First-principles data

We ran PBE0-D3(BJ) on r²SCAN+rVV10 geometries on the reaction Si-N + H2O → Si-OH + H-N of one molecule with one Si-N bond in hydrogenated silicon-rich silicon nitride (SRN, a-SiN:H, H atomic fraction 13%) represented by Si₅₂N₅₆H₁₆ (at one 1.81 Å bond picked for a low product, with the attacked Si bonded to 1 H, 2 N and 1 Si, and the leaving N to 3 Si at angles of 107° and 133° to the bond) (remark: barely checked against measurements; the glass is a bond-switching model; probably about 0.2 eV too low, to judge by coupled cluster on molecules) and found that its activation energy relative to the molecule's lowest-energy state next to the bond is 1.01 eV. When the reaction O-W(NtBu)2(NMe2)* + H2O → O-W(NtBu)2(OH)* + HNMe2 (co-reactant's ligand exchange; following O-H* + W(NtBu)2(NMe2)2 → O-W(NtBu)2(NMe2)* + HNMe2; the grafted W is bonded to one O of the surface) on SiO₂(101) surface (α-cristobalite) bearing 4.9 OH/nm² as single silanols (slab model with a 1.63 nm² lateral cell) is calculated with ωB97M-V//r²SCAN+rVV10 (remark: r2SCAN+rVV10 missed its lab check on barriers), the ΔE‡ (from the adsorbed state) is 0.63 eV, the E_TS relative to separated reactants is -0.04 eV, the ΔE‡_rev (adsorbed products) is 0.79 eV and the maximum uphill energy along the full pathway through desorption, from any state to any later one is 0.93 eV.